First-principles data

1. second transition state in the aqueous cleavage of the B-N bond of B(NH2)(OH)-NHB(NH2)2 (a cluster model of boron nitride) by acid hydrolysis with H3O⁺, 3 further explicit waters, etchant at 1 mol/L, associative path; at this point: 2 H transfers: B3LYP-D4/C-PCM B-N distance (bond to the leaving group) 1.501 Å, magnitude of the imaginary frequency 704 cm-1
2. second transition state in the aqueous cleavage of the B-N bond of B(NH2)(OH)-NHB(NH2)2 (a cluster model of boron nitride) by HF2⁻, 3 further explicit waters, etchant at 1 mol/L, associative path; at this point: H transfer: B3LYP-D4/C-PCM B-N distance (bond to the leaving group) 1.557 Å, magnitude of the imaginary frequency 973 cm-1
3. gaseous [B(NEt2)3]2: PBE0-D3(BJ) B-N distance (centre to ligand) 1.440 Å, intrinsic atomic orbital charge on the central B 0.34 e, Bader charge on the central B 2.24 e, distance between the two central atoms 5.595 Å
4. transition state of the gas-phase ligand exchange Cu(Me-amd) + BH3 → CuH + BH2N(C(CH3)(NCH3))(CH3), singlet path, step 2 of 2; Me-amd: N,N'-dimethylacetamidinate: ωB97X-D3(BJ) B-N distance (bond that the reaction forms) 1.49 Å, B-N Mayer bond order (bond that the reaction forms) 0.97
5. first intermediate in the aqueous cleavage of the B-N bond of B(OH)2-NHB(NH2)2 (a cluster model of boron nitride) by water (helped by H3PO4), 3 further explicit waters, etchant at 1 mol/L, associative path; at this point: adduct: B3LYP-D4/C-PCM B-N distance (bond to the leaving group) 1.612 Å
6. second intermediate in the aqueous cleavage of the B-N bond of B(NH2)(OH)-NHB(NH2)2 (a cluster model of boron nitride) by F⁻, 3 further explicit waters, etchant at 1 mol/L, associative path; at this point: adduct: B3LYP-D4/C-PCM B-N distance (bond to the leaving group) 1.627 Å, B-F distance (new bond) 1.456 Å, angle between the new bond and the bond to the leaving group 104 degrees
7. first saddle point along the B–N bond-breaking path for B(OH)2-NHSiH3 (SiBN cluster model) + HF + H3O⁺ in water, 3 further explicit waters, etchant at 1 mol/L, its parts already together, associative path; at this point: B-F forms and H transfer: B3LYP-D4/C-PCM B-N distance (bond to the leaving group) 1.548 Å, magnitude of the imaginary frequency 222 cm-1, B-F distance (forming bond) 2.135 Å, angle between the forming bond and the bond to the leaving group 89 degrees
8. intermediate in the aqueous cleavage of the B-N bond of B(OH)2-NHBH2 (a cluster model of boron nitride) by OH⁻, 3 further explicit waters, etchant at 1 mol/L, associative path; at this point: adduct: B3LYP-D4/C-PCM B-N distance (bond to the leaving group) 1.545 Å
9. gaseous BN, name: boron mononitride: ωB97X-D3(BJ) B-N distance 1.318 Å
10. reactant complex of the gas-phase ligand exchange Nb((CH3)3CN)(N(CH3)2)3 + BH3 → NbH((CH3)3CN)(N(CH3)2)2 + BH2N(CH3)2, calculated as a singlet: ωB97X-D3(BJ) B-N distance (bond that the reaction forms) 3.39 Å, B-N Mayer bond order (bond that the reaction forms) 0.00